Calculated properties

When Al6As2PSb3 in No. 25 is calculated with HSE06 (remark: doubtful: it includes the strain energy of another functional's geometry), the ΔE_mix vs. Pmm2 Al2AsSb and Pmm2 Al2PSb is 0.479 meV/atom.